Compound & Symmetry & Functional & Result \\
\hline
Mg2Co3O8 & P-1 & r²SCAN+U & formation energy -1.6 eV/atom \\
Zn$_{5}$Ir$_{2}$Sr$_{5}$ & C2/m & r2SCAN & elastic stiffness constant C$_{44}$ 20.3 GPa; elastic stiffness constant C$_{55}$ 14.3 GPa; elastic stiffness constant C$_{66}$ 21.6 GPa; elastic stiffness constant C$_{15}$ 1.0 GPa; elastic stiffness constant C$_{25}$ 6.1 GPa; elastic stiffness constant C$_{35}$ 1.1 GPa \\